Simulation summary

[PBE0-D3(BJ)//ωB97X-D3(BJ)] gas-phase dissociation As(OEt) → As + OEt (remark: not checked against measurements; a structure keeps a stray imaginary mode): bond dissociation energy at 0 K = 2.62 eV
[HISS] interstitial H near the interface of HfO2 on Si(001), 3.7 Å into the Si from interface 1, the upper (001) face of Si against HfO2, bonded to 2 Si at charge +1, bonded to 1 Si at charge -1 (remark: one site in one model; a metastable level in HSE06; its depth differs with its charge; the same calculation in HSE06 missed its lab check): transition level above valence band of Si (0/-1) = 1.14 eV
[PBE0-D3(BJ)//ωB97X-D3(BJ)] intermediate of the gas-phase oxidative addition NbCp(CO)3 + H2 → NbH2Cp(CO)3, singlet, both breaking and forming bonds present (remark: not checked against measurements): enthalpy at 298 K relative to the separated reactants = -84.1 kJ/mol
[LDA on r2SCAN+rVV10 geometries] M-phase (P21/c) HfO2 (100) film with 6 layers of metal ions and vacuum on both sides, each surface carrying 3 added H2O per 27 Å² (remark: not checked against measurements; some molecules are loosely bound and turn easily; sensitive to the arrangement of H): magnitude of the difference between its faces' vacuum levels = 1.26 eV
[rev-vdW-DF2] SiO2 (amorphous, surface OH: 4.1 nm⁻²), band of the O-H stretch of OH bonded to Si (one mode per cell) at the reacting site before the step O-H* + O-MoCl4* → (O)2MoCl3* + HCl (earlier: MoCl5 binds at O-H and loses Cl as HCl), cell area 1.5 nm² (remark: one small patch, and a learned potential made the glass): mean length of the stretching bonds = 0.973 Å
[r2SCAN] monoclinic zirconium oxide, H_i-v_O, charge 0, at a 3-fold site of O, C1 symmetry, local vibrational mode: the highest of 2 (remark: the H fills the vacancy): isotope shift of the harmonic wavenumber (D in place of the defect's H) = -398.1 cm-1, harmonic H/D wavenumber ratio (D in place of the defect's H) = 1.403
[r2SCAN] amorphous In-Ga-Zn-O (In:Ga:Zn = 4:1:1), In atom (neighbours O at 2.05, 2.14, 2.16 and 2.25 Å; nearest metal In at 3.38 Å; 1.98 Å from the defect) at an O vacancy (charge +1; the missing O was bonded to 2 In and 1 Ga; nearest metals In at 1.9 Å, In at 2.0 Å, Ga at 2.8 Å, In at 3.2 Å and In at 4.0 Å) (remark: not checked against measurements; a learned potential made the glass; it may ionize in a larger cell; this method's Ga and In couplings were 30 to 70% too small in two measured radicals; the isotropic part lacks core polarization; this form is never the stable one in HSE06): isotropic ¹¹⁵In hyperfine coupling = 1488 MHz, principal ¹¹⁵In hyperfine value (smallest in size) = 1437 MHz, principal ¹¹⁵In hyperfine value (middle in size) = 1438 MHz, principal ¹¹⁵In hyperfine value (largest in size) = 1587 MHz
[r2SCAN-D4//ωB97X-D3(BJ)] Cl⁻ formation from gaseous SiClBrI2 by electron-induced ion-pair dissociation, leaving SiBrI2⁺ (remark: not checked against measurements): thermochemical threshold energy at 0 K = 8.06 eV
[r2SCAN+rVV10] pristine IrO2(110), surface Ir atom (bonded to 5 O; 1.3 Å below the surface's top heavy atom; one of 6 alike) (remark: the thin slab distorts): shortest bond length Ir-O = 1.93 Å, longest bond length Ir-O = 2.00 Å
[ωB97M-V//ωB97X-D3(BJ)] electron-induced dipolar dissociation of gaseous WO(OH) into WO⁺ and OH⁻ (remark: not checked against measurements): thermochemical threshold energy at 0 K = 11.14 eV
[HSE06 + Boltzmann transport with a constant mean free path] Nb3Te4 in P63/m, hexagonal, cell and coordinates from the r²SCAN meta-GGA (remark: not checked against measurements; without dispersion, so weakly bound layers or chains may lie too far apart): transverse orbital magnetoresistance Δρ/ρ (averaged over three axes, with field times mean free path at 100 T nm) = 2.1 %, transverse orbital magnetoresistance Δρ/ρ (averaged over three axes, with field times mean free path at 1000 T nm) = 88 %, longitudinal orbital magnetoresistance Δρ/ρ (averaged over three axes, with field times mean free path at 100 T nm) = 1.3 %, longitudinal orbital magnetoresistance Δρ/ρ (averaged over three axes, with field times mean free path at 1000 T nm) = 44 %
[optB86b-vdW] 5-layer stack of MoS2 in AbA CaC BcB CaC AcA stacking, site order: bottom to top, uppercase = anion (remark: not checked against measurements): valence band maximum relative to the vacuum above = -5.515 eV, conduction band minimum relative to the vacuum above = -4.540 eV